DFT results

With PBEsol, we obtain for orthorhombic La₃LuSe₄F₄ (#44) a volume of 25 Å³ per atom.